First-principles data

Compound & Symmetry & Case & Functional & Remark & Substitutional energy [eV] \\
\hline
InScN2 & Cm & Ge substituting for N (site 2 of 6), 1 in 18 & MACE-MPA-0 (machine-learned potential) & - & 2.6 \\
Pb2ZrTiO6 & P4mm & N substituting for O (next to 1 Zr), 1 in 24 & WC & doubtful: it includes the strain energy of another functional's geometry & 4.9 \\
PtSeTe & P3m1 & bismuth on the selenium site (Bi_{Se}), 1/9 substitution & PBE & - & 0.2 \\
Mg₂CdZnTe₄ & P3m1 & antimony on the cadmium site (Sb_{Cd}), 1/4 substitution & MACE-MPA-0 (machine-learned potential) & - & 1.9 \\
half-Heusler NbFeSb & - & tungsten on the niobium site (W_{Nb}), 1/8 substitution & MACE-MPA-0 (machine-learned potential) & - & 1.8 \\
ordered Al₀.₅In₀.₅ & R-3m & zinc on the indium site (Zn_{In}), 1/16 substitution & SevenNet-0 (machine-learned potential) & - & -0.2 \\
BaH2 & Pnma & Sc substituting for Ba, 1 in 8 & r2SCAN & - & 1.2 \\
γ-MgAgSb & - & germanium on the antimony site (Ge_{Sb}), 1/8 substitution & PET-MAD-S 1.6 (machine-learned potential) & - & 0.6 \\
ilmenite NaBiO3 & R-3 & Mg substituting for Na, 1 in 6 & optB88-vdW & - & -2.5 \\
In₂GaN₃ & P6₃mc & oxygen on the nitrogen site (O_{N}) (next to 1 Ga and 3 In), 1/18 substitution & PBEsol & - & -2.2 \\
Ga₃AlAs₃Sb & Amm2 & lead on the aluminum site (Pb_{Al}), 1/4 substitution & WC & doubtful: it includes the strain energy of another functional's geometry & 1.5 \\
MgNi4S8 & R-3m & Cu substituting for Ni (site 2 of 2), 1 in 8 & r2SCAN & doubtful: it includes the strain energy of another functional's geometry & 0.6 \\
ZrCl₃ & P6₃/mcm & titanium on the zirconium site (Ti_{Zr}), 1/6 substitution & PET-OMat-S (machine-learned potential) & doubtful: it includes the strain energy of another functional's geometry & 0.4 \\
4H-Ge & - & substitutional arsenic (As_{Ge}) (site 1 of 2), 1/32 substitution & r2SCAN & doubtful: it includes the strain energy of another functional's geometry & 0.4 \\
In₂YAlN₄ & Pm & zinc on the yttrium site (Zn_{Y}), 1/4 substitution & PBEsol & - & 4.5 \\
TiNbO₄ & Pmma & ruthenium on the titanium site (Ru_{Ti}), 1/4 substitution & PBEsol & - & 5.4 \\